{"formula": "gas-phase dissociation SnMe3 → SnMe2 + CH3", "xc": "B2GP-PLYP-D3(BJ)//ωB97X-D3(BJ)", "remark": "not checked against measurements", "bond dissociation energy (BDE) at 0 K [eV]": 1.58}
{"formula": "gas-phase dissociation Mo(NtBu)(NH2) → Mo(NH2) + NtBu", "xc": "ωB97M-V//ωB97X-D3(BJ)", "remark": "not checked against measurements; a structure keeps a stray imaginary mode", "bond dissociation energy (BDE) at 0 K [eV]": 4.55}
{"formula": "gas-phase dissociation Sn(acac) → Sn + acac", "case": "acac: acetylacetonato", "xc": "PBE0-D3(BJ)//ωB97X-D3(BJ)", "remark": "not checked against measurements; an atom's spin-orbit lowering may be too small", "bond dissociation energy (BDE) at 0 K [eV]": 3.54}
{"formula": "vapor-phase elimination of atomic O from MoO₂H to give Mo(O)H", "xc": "CCSD(T)//ωB97X-D3(BJ)", "remark": "not checked against measurements; some of this molecule's thresholds have a large triples correction", "bond dissociation energy (BDE) at 0 K [eV]": 6.57}